{"formula": "AsNiTa", "sg": "Pnma", "xc": "r2SCAN, for the best-conducting or the mean polarisation", "remark": "above a zero of ε1 at 0.22 eV that is too damped to count", "energy of the lowest-lying plasmon mode for the most conducting or the mean polarization [eV]": 22.20}